Computed values

## V5Ru6As [Immm]
r2SCAN meta-GGA results
volume per atom: 13 Å³ per atom

## K2MgBe2Se4 [C2/m]
r2SCAN shifted to the HSE06 gap results
n (λ = 589 nm, E nearly ⊥ ab): 2.21
refractive index at 589 nm for light polarized along b: 2.25
index of refraction at 6° to the a-axis for a wavelength of 589 nm: 2.27

## La6CoZnIn2 [R-3]
r2SCAN meta-GGA results
Fermi-level density of states: 0.60 per eV per atom

## Ag5ZnAl6 [C2/m]
r2SCAN meta-GGA results
Fermi-level density of states: 0.32 per eV per atom

## C4H10Cu2I2N2 [C2/c]
r2SCAN+rVV10 results
C 2p orbital occupancy per atom: 2.8
carbon 2p band centre (filled states only, valence band top at zero): -6.74 eV
I 5p orbital occupancy per atom: 5.5
iodine 5p band centre (filled states only, valence band top at zero): -3.15 eV

## FeZrF6 [P-1]
r2SCAN+U results
mean Fe spin magnetic moment including the spin polarization it induces: 4 Bohr magnetons

## Y3Ru2Hg [P4/mmm]
r2SCAN meta-GGA results
average Bader volume per Y atom: 15.3 Å^3
average Bader volume per Ru atom: 26.4 Å^3
average Bader volume per Hg atom: 30.4 Å^3

## Ce2OBr3 [C2/m]
HSE06 hybrid DFT results
calculated minimum direct band gap: 1.53 eV

## K2AgNbTe4 [Fddd]
r2SCAN+rVV10 results
average Bader volume per K atom: 23.9 Å^3
average Bader volume per Ag atom: 24.3 Å^3
average Bader volume per Nb atom: 17.8 Å^3
average Bader volume per Te atom: 48.8 Å^3

## C10H10O12Zn2 [P2_1/c]
r2SCAN+rVV10 shifted to the HSE06 gap results
direct-transition absorption onset at α = 1 × 10⁴ cm⁻¹: 4.27 eV
calculated absorption threshold measured from the band-gap energy: 0.01 eV
direct-transition absorption onset at α = 10 × 10⁴ cm⁻¹: 4.42 eV
direct absorption coefficient at 589 nm: 0.00 per μm
ideal PCE at 0.5 μm absorber thickness (direct transitions only): 0.0 %

## Fr2LiAcBr6 [Fm-3m]
r2SCAN+rVV10 results
volume per atom: 37 Å³ per atom

## RhAgZn6 [Pmm2]
r2SCAN meta-GGA results
B0: 123 GPa